{"formula": "S monomer on Mg(0001)", "xc": "RPBE", "remark": "the same calculation in r2SCAN+rVV10 missed its lab check on barriers", "hopping barrier along the easiest diffusion direction [eV]": 0.278}
{"formula": "HfSiO4", "sg": "I41/amd", "case": "La on Hf's site next to N on O's site, charge 0, Cs symmetry", "xc": "PBEsol at r²SCAN's lattice", "bond length r(N–Si) in the defect centre [angstrom]": 1.748}